DFT results

formula, space group, system, method, calculated energy band gap [eV], experimental value
EuPtGe3, I4mm, "(100) surface, 8.9 Å film", r²SCAN, 0.00, -
NbMo2, I4/mmm, "(110) surface, 9.0 Å film", GGA-PBEsol, 0.00, -
PtHg, -, "(110) slab, thickness ~8 Å, Mn replacing the outermost Hg atoms", HSE, 0.00, -
IrCo₂Ni, "P6̄m2, #187", "(112̄0) surface plane, 3.9 Å slab", HSE03, 0.00, -
NaCl-type neptunium monosulfide, -, "(001) surface plane, 8.1 Å slab", MVS, 0.00, -
CsRbOsO4, I-4, "(100) surface, 16.6 Å film", HSEsol+SOC, 2.24, -
SrMgPdAg, R3m, "(11-20) surface, 11.5 Å film", HSE, 0.00, -
SnSe₅, "C2/m, #12", -, HSE12s, 0.78, -
RbKCaH₄, "I4mm, #107", "(100) surface plane, 4.4 Å slab", HSE, 4.15, -
diindium tritelluride, "R3̄c, #167", "(0001) surface plane, 6.7 Å slab", TASK, 0.96, "bulk In2Te3 (F-43m): band gap = 1.04 eV (298 K, indirect)"
Pd₂NiTe₆, "P3̄1m, #162", "(101̄0) surface plane, 17.9 Å slab", GGA-PBEsol, 0.00, -
Ti₃Ir₂Zn₃, "P6̄2m, #189", "(101̄0) surface plane, 12.0 Å slab", HSE, 0.00, -